DFT results

| Crystal | Symmetry | System | Method | Remark | Result |
|---|---|---|---|---|---|
| Sr4Zn3Al3Si17 | R3c | - | r2SCAN meta-GGA | - | mean energy of a set of vacancies 1.80 eV |
| MgZnSnO4 | P4122 | - | HSE06 hybrid DFT | - | volume 11 Å³ per atom |
| tetragonal Sm₂SiSb | I4/mcm, #140 | - | a learned potential, on a structure that the potential relaxed and DFT didn't | - | volume by a learned potential, on a structure that it relaxed and DFT didn't 25.82 Å³ per atom; formation energy by a learned potential, on a structure that it relaxed and DFT didn't -0.787 eV per atom; energy above rivals by a learned potential, on a structure that it relaxed and DFT didn't 274 meV per atom |
| monoclinic FeK₆Sb₅S₁₂ | C2, #5 | - | HSE06 hybrid DFT | - | computed band gap 1.9 eV |
| triclinic Ta₃IrIn₃Bi₈SbO₂₈ | P1, #1 | (11̄1) facet | r2SCAN meta-GGA | perhaps lowered by a distortion | surface energy 0.9 J/m² |
| K2MgP2S6 | P21/c | Cl on S's site | the study of a defect in HSE06 (with r²SCAN+rVV10's lattice and size correction) | - | dopant donor level below the conduction-band bottom, by HSE06 2.51 eV; defect's acceptor level by HSE06, above the valence-band top 1.71 eV; defect's deepest level by HSE06, from the nearer band edge 1.71 eV |
| trigonal KAsTeO₆ | P3̄1c, #163 | - | r2SCAN meta-GGA | - | shear modulus 35 GPa; Young's modulus 89 GPa |
| Ti9Hg2C6F4 | P-31m | - | DFT (PBEsol) | - | density 5.48 g/cm³; energy above competing phases 64 meV/atom; states at Fermi level 0.27 per eV per atom |
| Cs4Ni2Te5S | P1 | gap: HSE06, wavelength: 589, thickness: 500 | r²SCAN with spin-orbit coupling, by independent particles and with the shift to HSE06's gap, where absorption reaches 1 per μm | - | photon energy at which absorption reaches 1 per μm with spin-orbit coupling 1.56 eV |
| tetragonal Be₄HgTe₅ | P4̄m2, #115 | (001) facet | r²SCAN+rVV10 | may be polar | surface energy 1.0 J/m² |
| tetragonal Y₂Ba₃F₁₂ | P4/mbm, #127 | - | r2SCAN meta-GGA | - | energy of formation -4.3 eV per atom |
| rhombohedral WMg₃O₆ | R3̄, #148 | compare: mixture | RPBE | - | volume in RPBE 11.56 Å³ per atom; formation energy in RPBE -2.357 eV per atom |
| triclinic Al₄Tl₈Si₂Te₃S₁₁ | P1, #1 | - | r²SCAN+rVV10 | - | density 5.46 g/cm³; cohesive energy 3.80 eV/atom |
| orthorhombic cadmium gallium oxide (CdGa₂O₄) | Pnma, #62 | - | HSE06 hybrid DFT | - | volume 10 Å³ per atom |
| orthorhombic nickel monogermanide | Pnma, #62 | - | r2SCAN meta-GGA | - | energy of formation -0.3 eV per atom |
| rhombohedral La₃AsSe₃ | R3c, #161 | neutral Se vacancy defect (Vac(Se)), Se-rich | r2SCAN meta-GGA | - | defect formation energy 4.3 eV |